Computed values

| formula | system | functional | remark | result |
|---|---|---|---|---|
| amorphous In-Zn oxide (In:Zn = 5:1) | In atom (bonded to 6 O; 3.92 Å from the defect) at an O vacancy (charge 0; the missing O was bonded to 2 In and 2 Zn; nearest metals In at 1.6 Å, Zn at 1.9 Å, In at 2.2 Å, Zn at 2.7 Å and In at 3.8 Å) | DFT (r2SCAN) | such values missed their lab check, which had only other elements; a learned potential made the glass; it may ionize in a larger cell; the sign means little, as η is near 1 | QCC C_Q for In-115 110 MHz; quadrupole asymmetry parameter η 0.98 |
| amorphous In-Zn oxide (In:Zn = 2:1) | In atom (bonded to 5 O; 3.49 Å from the defect) at interstitial H (charge -1; as a hydroxyl; nearest metals Zn at 2.5 Å, Zn at 2.6 Å, Zn at 2.6 Å, In at 2.7 Å and In at 2.8 Å) | LAK on r²SCAN geometries | such values missed their lab check, which had only other elements; a learned potential made the glass; it may ionize in a larger cell; metals trap two of the electrons, and in HSE06 such forms are almost never as stable as charge +1 | QCC C_Q for In-115 -197 MHz |